r2SCAN+rVV10 predicts that C2H6 on hydroxyl-covered rutile SnO2 (110) with μ1-OH and bridging OH densities of 4.7 and 4.7 nm⁻², respectively (adsorbed without dissociation, 0.78/nm²) has a shortest nonbonded distance from C of the adsorbed species to H of the substrate surface of 2.80 angstrom, a largest change in C-H bond length on adsorption of 0.001 angstrom and a largest change in C–C bond distance upon adsorption of 0.001 angstrom.